Computed values

At the r2SCAN level, hexagonal titanium chromium carbide (TiCrC2) (P63/mmc) shows a density of 5.43 g/cm³, an energy above competing phases of 330 meV/atom, a cohesive energy of 6.01 eV/atom and a states at Fermi level of 0.10 per eV per atom.